MgZn2SeTe2 (P3m1) / DFT (r2SCAN) / B$_0$: 48 GPa
Ti$_2$PdNi$_3$Al$_2$ (P3m1, #156) / PET-OMat-S (machine-learned potential) / B$_0$: 149 GPa
HfIrNi (Cmcm, #63) / SevenNet-0 (machine-learned potential) / B$_0$: 196 GPa
Y2AuIr (Fm-3m) / PET-MAD-S 1.6 (machine-learned potential) / B$_0$: 94 GPa
In4BAs4Sb (R3m) / PET-MAD-S 1.6 (machine-learned potential) / B$_0$: 56 GPa
CuMoO4-III (P-1) / DFT (r2SCAN) (remark: not the ground state) / B$_0$: 106 GPa; vs expt.: bulk modulus = 67 GPa (α, second-order Birch-Murnaghan fit, B' fixed at 4, high-pressure powder XRD)
BaOsGeO6 (P-31c) / MACE-MPA-0 (machine-learned potential) / B$_0$: 86 GPa
Ti$_5$Fe$_3$ (Cmmm, #65) / DFT-PBEsol / B$_0$: 175 GPa
GeI2 (P63mc) / rev-vdW-DF2 / B$_0$: 17 GPa
Cd$_4$SSe$_3$ (P3m1, #156) / r2SCAN+rVV10 / B$_0$: 55 GPa
Cr$_7$Ir (P4/mmm, #123) / DFT-PBEsol (remark: doubtful) / B$_0$: 243 GPa
Zn$_2$SnPbAs$_4$ (Ama2, #40) / SevenNet-0 (machine-learned potential) / B$_0$: 49 GPa
Cu$_3$FePdNi$_3$ (P4mm, #99) / EAM (force field) / B$_0$: 136 GPa
InAlPBi (P3m1, #156) / DFT-PBEsol / B$_0$: 48 GPa
Co$_2$Ag$_2$CuIr (C2/m, #12) / PET-OMat-S (machine-learned potential) / B$_0$: 140 GPa
RuO2 (P42/mnm) / DFT (r2SCAN) / B$_0$: 284 GPa; vs expt.: bulk modulus = 270 GPa